We ran r2SCAN+rVV10 on the reaction C4H12NSi* + H2 → C4H13NSi + H* at a full inhibitor layer of bis(dimethylamino)dimethylsilane (bound by SiMe2(NMe2)2 + H* → SiC4H12N* + C2H7N; 0.7 per nm²) on methylated amorphous SiO2 with 2.8 Si-CH3/nm² and 1.4 OH/nm² (model of SiOCH) (1.45 nm² cell) (remark: one patch of a glass that a learned potential made; the slab may have a lower form) and found that its bond distance of the new H-O bond in the final state is 0.96 Å.
When the reaction Ru(EtCp)* + H2 → RuH(EtCp)* + H* (with that H on an atom that held the fragment) on amorphous HfO2 slab with a surface OH density of 6.7 nm⁻² after a single ligand exchange between Ru(EtCp)2 and O-H* giving O-Ru(EtCp)* and HEtCp (1.19 nm² cell) is calculated with r2SCAN+rVV10 (remark: one patch of a glass that a learned potential made; the reference surface relaxed to a lower form), the bond distance of the new H-O bond in the final state is 1.03 Å and the bond distance of the new Ru-H bond in the final state is 1.69 Å.
When the reaction C2H5O* → C2H4 + O* + H* at a full inhibitor layer of ethanol (bound by EtOH + OH* → C2H5O* + H2O; 4.5 per nm²) on hydroxylated m-ZrO2(-111) with 4.5 bridging OH/nm² (1.33 nm² cell) is calculated with r2SCAN+rVV10, the bond distance of the new H-O bond in the final state is 0.97 Å.
When the reaction O-H* + RuO4 → O* and (RuO4·H)* on Cu2O(100) surface bearing 5.6 bridging OH groups per nm², representing the native oxide of copper (1.43 nm² cell) is calculated with r2SCAN+rVV10 (remark: its electronic state is in doubt), the bond distance of the new H-O bond in the final state is 0.98 Å.
When the reaction C3H9Si* + H2O → C3H10OSi + H* at a full inhibitor layer of (dimethylamino)trimethylsilane (bound by SiMe3(NMe2) + H* → SiC3H9* + C2H7N; 2.7 per nm²) on OH-terminated amorphous Al2O3 (7.2 OH nm⁻²) (1.11 nm² cell) is calculated with r2SCAN+rVV10 (remark: one patch of a glass that a learned potential made; the slab has a lower form), the length of the new H-O bond in the product (shorter of two) is 0.96 Å and the length of the new H-O bond in the product (longer of two) is 0.98 Å.
We ran r2SCAN+rVV10 on the reaction C3H9Si* + H2 → C3H10Si + H* at a full inhibitor layer of (dimethylamino)trimethylsilane (bound by SiMe3(NMe2) + H* → SiC3H9* + C2H7N; 2.7 per nm²) on amorphous MoO3 with 4.1 × 10¹⁴ OH/cm² (model of Mo native oxide) (1.46 nm² cell) (remark: one patch of a glass that a learned potential made) and found that its bond distance of the new H-O bond in the final state is 0.96 Å.
When the reaction C3H9Si* + H2O → C3H10OSi + H* at a full inhibitor layer of (dimethylamino)trimethylsilane (bound by SiMe3(NMe2) + H* → SiC3H9* + C2H7N; 3.9 per nm²) on OH-terminated amorphous Ta2O5 (4.7 OH nm⁻²) (1.27 nm² cell) is calculated with r2SCAN+rVV10 (remark: one patch of a glass that a learned potential made; the slab has a lower form), the bond distance of the new H-O bond in the final state is 0.96 Å.
When the reaction RuCp2 → C10H9Ru* + H* (by C-H scission; RuCp2 = bis(cyclopentadienyl)ruthenium) on model native oxide of W: a-WO3, 4.1 OH nm⁻² (1.46 nm² cell) is calculated with r2SCAN+rVV10 (remark: one patch of a glass that a learned potential made), the bond distance of the new H-O bond in the final state is 0.98 Å and the bond distance of the new C-W bond in the final state is 2.14 Å.
We ran r2SCAN+rVV10 on the reaction C4H9S* → C4H8 + S* + H* at a full inhibitor layer of butanethiol (bound by BuSH + OH* → C4H9S* + H2O; 2.7 per nm²) on amorphous TiO2 with 4.1 OH per nm² (1.46 nm² cell) (remark: one patch of a glass that a learned potential made; other bonds change too) and found that its bond distance of the new H-O bond in the final state is 0.97 Å.